According to r2SCAN on r2SCAN+rVV10 geometries, a Cl atom (in ClH2Si; bonded to Si, and to Zr of the surface) of the adsorbed product of the step O-H* + SiH2Cl2 → O-SiH2Cl* + HCl on monoclinic ZrO2(-111) hydroxylated to 4.5 bridged OH groups/nm² (adsorbed at an areal density of 0.75/nm²) (remark: the product may have lower forms) has a ground-state q_Bader(Cl) of -0.75 e, a Bader charge on Cl in the core-hole state, including the charge of the hole of 0.00 e and a Bader electrons gained by the adsorbate upon core-hole creation (overestimates the charge transfer) of 0.23.
At the r2SCAN on r2SCAN+rVV10 geometries level, a Cl atom (bonded to Zr, and to W of the surface; one of 3 alike) of intact adsorbed ZrCl4 on bare W(110) slab (adsorbed at an areal density of 0.88/nm²) (remark: partly dissociated, with a bond stretched by over 18%) shows a ground-state q_Bader(Cl) of -0.67 e, a Bader charge on Cl in the core-hole state, including the charge of the hole of -0.08 e, a Bader electrons gained by the adsorbate upon core-hole creation (overestimates the charge transfer) of 0.63 and a spread of the Cl 2p3/2 initial-state shifts across like atoms (highest minus lowest) of 0.22 eV.
At the r2SCAN on r2SCAN+rVV10 geometries level, a Cl atom (bonded to Mo) of intact adsorbed MoCl5 on bare Ta(110) slab (adsorbed at an areal density of 0.81/nm²) (remark: at best metastable, as a reacted form is lower) shows a ground-state q_Bader(Cl) of -0.61 e.
According to r2SCAN on r2SCAN+rVV10 geometries, a Cl atom (bonded to 3 La of the surface) of reacted SiCl4 (split into Cl3Si (on La and O) and Cl (on La)) on bare (0001)-oriented slab of hexagonal La2O3 (adsorbed at an areal density of 0.83/nm²) (remark: other products may be lower) has a ground-state q_Bader(Cl) of -0.77 e.